Computed values

Crystal & Space group & Case & Method & Remark & Result \\
\hline
the gas-phase ligand exchange SiHCl3 + AlH3 → SiH2Cl2 + AlH2Cl & - & - & ωB97X-D3(BJ) & - & reaction entropy at 298 K and 1 bar 18.6 J/(mol K); zero-point contribution to the reaction enthalpy 6.3 kJ/mol \\
ε-TaN(10$\bar{1}$1) surface reaction Ta(CH$_3$)$_2$(ad) + H(ad) → Ta(CH$_3$)(ad) + CH$_4$(ad) (N termination) & - & - & rev-vdW-DF2 & this method missed its lab check; the saddle is only one stage's, and another may be higher; DFT didn't follow the whole path & activation barrier from the separately adsorbed reactants 1.85 eV \\
C$_2$H$_6$/Mo(111) & - & - & detailed balance with unit sticking on rev-vdW-DF2 & this method missed its lab check on binding energies & log10 of the desorption rate constant in s⁻¹ (200 °C) 11.6; log10 of the desorption rate constant in s⁻¹ (300 °C) 12.0; log10 of the desorption rate constant in s⁻¹ (400 °C) 12.3 \\
F dopant at the O site of amorphous In-Zn-O with cation ratio In:Zn = 1:2 & - & at an O site originally bonded to Zn at 2.02 Å, Zn at 2.04 Å, In at 2.09 Å, In at 2.16 Å & HISS & a learned potential made the glass; not checked against measurements; one site in one model & reaction energy of filling the O vacancy (negative if favourable) (from ½F2, charge 0 when empty and +1 when filled, Fermi level at the conduction band minimum) -4.69 eV; reaction energy of filling the O vacancy (negative if favourable) (from ½F2, charge +2 when empty and +1 when filled, Fermi level at the conduction band minimum) -4.73 eV \\
gaseous Si(vinyl)4 & - & name: tetravinylsilane & ωB97M-V//ωB97X-D3(BJ) & - & C 2p share of the orbital emptied by vertical ionization 90 %; root-mean-square radius of the orbital emptied by vertical ionization 2.3 Å \\
trimethyl(pyrrolidino)silane adsorbed on Si0.5Ge0.5(100)-(2×1), with one H on each dimer atom & - & coverage 0.82 per nm², intact & r2SCAN+rVV10 & one random arrangement of the alloy & net Bader charge on the adsorbate 0.01 e; vacuum level shift on adsorption -0.28 eV \\
amorphous TiO$_2$ with 4.1 OH/nm² & - & butanethiol adsorbed, 1.46 nm² cell & r2SCAN+rVV10 & not checked against measurements; one patch of a glass that a learned potential made & molecular adsorption energy (negative if bound) -1.12 eV \\
amorphous HfO2 on amorphous InGaZn4O7 & - & O atom (bonded to 1 In at 2.08 Å and 2 Hf at 2.08 to 2.21 Å; 1.0 Å into the amorphous HfO2 from the interface) in a stack & HSE06 ΔSCF & atoms' shifts narrowly missed their lab check; one small model of the interface; includes this model's interface dipole & core-level O 1s binding-energy shift (relative to the mean line inside the amorphous InGaZn4O7) -0.84 eV \\
sinoite (Si$_2$ON$_2$) & - & K$_{\mathrm{i}}$ & DFT-HSE06 & this charge state isn't settled & distance from the K atom to its nearest neighbour, O (charge -1) 2.45 Å; distance from the K atom to its nearest neighbour, O (charge -2) 2.46 Å \\
HCHO/Rh(211) & - & - & detailed balance with unit sticking on rev-vdW-DF2 & this method missed its lab check on binding energies & log10 of the desorption rate constant in s⁻¹ (200 °C) 1.8; log10 of the desorption rate constant in s⁻¹ (300 °C) 4.4; log10 of the desorption rate constant in s⁻¹ (400 °C) 6.1 \\
gas-phase reaction AlHMe2 + H2O → AlHMe(OH) + CH4 & - & - & transition-state theory on ωB97M-V//PBE0-D3(BJ) & not checked against measurements; the reactants first form a complex; the barrier from the reactants' complex may be much higher & log10 of the rate per molecule in s⁻¹ under 100 Pa of the co-reactant (200 °C) 3.3; log10 of the rate per molecule in s⁻¹ under 100 Pa of the co-reactant (300 °C) 3.2; log10 of the rate per molecule in s⁻¹ under 100 Pa of the co-reactant (400 °C) 3.1 \\
reaction RhH* + H* → Rh* + H2* on Si-terminated MnP-type RhSi(011) (axes b < a < c) & - & - & r2SCAN+rVV10//rev-vdW-DF2 & this method puts whole depositions too far uphill & reaction energy (each species adsorbed separately) 0.90 eV \\
IrAl & Pm$\bar{3}$m & freestanding (110) thin film (t = 0.64 nm), 3 atomic layers, with 7.9 O atoms/nm² adsorbed in an ordered layer on the top face & DFT-r2SCAN & - & density of states at the Fermi level (per atom of the conductor) 0.421 states/(eV atom) \\
organosilicate glass (SiCOH) with two methyl groups to three Si (modelled as Si27C18O45H54) & - & reaction Si-CH3 + H2 → Si-H + CH4 of one molecule with one Si-CH3 bond, at one 1.84 Å bond picked for a low product, with the attacked Si bonded to 3 O and 1 C, and the leaving C to 3 H and 1 Si at angles of 107°, 112° and 113° to the bond & r2SCAN+rVV10 & this method missed its lab check on reaction energies; the glass is a bond-switching model & reaction energy (from the free gas and the empty glass, with the by-product removed to the gas, negative if favourable) -0.15 eV \\
bare Si(100), with buckled dimers (p(2×2)) & - & Cl atom (bonded to Hf; one of 2 alike) of intact adsorbed HfCl4, coverage 0.85 per nm² & HSE06 ΔSCF on r2SCAN+rVV10 geometries & its lab check passed, but had no case like this; at best metastable, as a reacted form is lower; less sure, as electrons probably drifted into a level that the hole pulls down & core-level Cl 2p3/2 binding energy (from the vacuum level of the adsorbate-free surface, calibrated to one measured line) 203.78 eV \\
adsorbed Cu cluster of 4 atoms on alpha-cristobalite SiO$_2$ (101) having 4.9 NH$_2$ sites per nm² & - & lowest flat-lying form & r2SCAN+rVV10 & may include a change of the surface itself; the surface is metastable, as it has a lower form; the flat form isn't level & shortest Cu-Cu distance within the cluster 2.27 Å; shortest distance to a surface N atom 2.05 Å; net Bader charge on the cluster -0.09 e; net Hirshfeld spin moment on the cluster 0.0 μB; adhesion energy against the free cluster frozen in this shape (positive if bound) 2.64 eV \\
(11$\bar{2}$1)-oriented Ni$_2$Al$_3$ surface & P$\bar{3}$m1 & outer planes as cut: Al/Ni/Al/Ni at depths of 0.0/0.4/0.7/0.9 Å, axes: 4.0 × 4.0 × 4.9 Å & rev-vdW-DF2 & not checked against measurements & work function 4.64 eV \\
gas-phase dissociative electron attachment e⁻ + EtOH → C2H5⁻ + OH & - & parent molecule: ethanol & B2GP-PLYP-D3(BJ)//ωB97X-D3(BJ) & not checked against measurements & thermochemical threshold energy at 0 K 4.21 eV \\
La-substituted polar orthorhombic Hf$_{0.5}$Zr$_{0.5}$O$_2$ with La on 12.5% of cation sites and 3.12% of the O sites vacant to compensate it & - & (111) film at +2% biaxial strain, one quasi-random Hf14Zr14La4O62 cell & r2SCAN+rVV10 & the polar phase is strongly distorted & effective coordination number of La 7.2; mean bond length of La 2.448 Å; effective coordination number of Hf 6.5; mean bond length of Hf 2.141 Å; effective coordination number of Zr 6.1; mean bond length of Zr 2.136 Å \\
an isolated pair of neutral Be and B atoms & - & lowest electronic state found, spin-unrestricted & scalar-relativistic r2SCAN & - & net number of unpaired spins (0.25 Å apart) 1; net number of unpaired spins (0.3 Å apart) 1; net number of unpaired spins (0.35 Å apart) 1; net number of unpaired spins (0.4 Å apart) 1; net number of unpaired spins (0.45 Å apart) 1; net number of unpaired spins (0.5 Å apart) 1 \\
wurtzite AlN with Mg on 25% of the cation sites and Ta on 12.5% of the cation sites & - & stress-free, one quasi-random Al30Mg12Ta6N48 cell & DFT-r2SCAN & the same calculation in r2SCAN+rVV10 missed its lab check & optical permittivity perpendicular to c 4.73; optical permittivity along c 5.07 \\
BN & F$\bar{4}$3m & Si$_{\mathrm{i}}$, neutral, 1e20 defects/cm³ & r2SCAN + T-matrix and Boltzmann transport & this method missed its lab check & lattice thermal conductivity at 300 K (free paths limited by boundaries to 20 nm) 47.5 W/(m K); lattice thermal conductivity at 300 K (free paths limited by boundaries to 100 nm) 96.1 W/(m K); lattice thermal conductivity at 300 K (free paths limited by boundaries to 1000 nm) 143 W/(m K) \\
Ti$_7$O$_{13}$ & P$\bar{1}$ & - & RPBE//rev-vdW-DF2 & not checked against measurements; has imaginary modes; open d shells are described poorly without a U; a lower electronic state may exist & harmonic free energy of formation at 200 °C (from solid Ti and O2 gas at 1 bar) -2.507 eV/atom; harmonic free energy of formation at 300 °C (from solid Ti and O2 gas at 1 bar) -2.447 eV/atom; harmonic free energy of formation at 400 °C (from solid Ti and O2 gas at 1 bar) -2.388 eV/atom \\
CH3CH2CH3 adsorbed on Al-terminated θ-CuAl2(001) & - & - & r2SCAN+rVV10//rev-vdW-DF2 & the same calculation in rev-vdW-DF2 missed its lab check & adsorption energy (negative if bound) -0.27 eV; formation energy (against CH4(g) and H2(g)) 1.24 eV \\